Simulation summary

1. Pt (platinum) [#225], substitutional Y on the Pt site at the 1/2⟨110⟩ 60° dislocation, 1/2⟨110⟩(111) slip system, dislocation line along ⟨110⟩, one defect every 8.3 Å along the dislocation: DFT-PBEsol shortest interatomic distance to Y at the core 2.78 Å, Löwdin Q(Y), core site -0.10 e, distance of the lowest-energy site from the dislocation core centre 2.5 Å, excess Voronoi volume of its most stable site in the clean dislocation core 7.4 %